zinc-blende GaAs, gallium–vacancy complex (Ga_As–V_As), charge 0, spin 1/2, about C1 symmetry, nucleus: As with 4 Ga at 2.45 to 2.47 Å, 4.21 Å from the atom with the most spin by r2SCAN on HSE06 geometries (remark: the sign means little, as η is near 1) => quadrupole coupling eQVzz/h of ⁷⁵As 14.9 MHz